We ran ωB97M-V//ωB97X-D3(BJ) on gaseous RuCpEt(CO)2 (name: dicarbonyl(cyclopentadienyl)(ethyl)ruthenium) and found that its C 2p character of the excess-electron orbital in the relaxed anion is 45 %, its Ru 4d character of the excess-electron orbital in the relaxed anion is 26 %, its O 2p character of the excess-electron orbital in the relaxed anion is 15 %, its C 2s character of the excess-electron orbital in the relaxed anion is 9 %, its contribution from outside the free atoms' occupied shells to the extra electron's orbital in the optimised anion is 5 % and its rms radius of the added electron's orbital at the anion equilibrium geometry is 2.1 Å.